DFT results

Sr₂CaSbBrCl₂ [P4/mmm, tetragonal] was studied in DFT-PBEsol, where its CBM effective mass equals 0.38 m_e.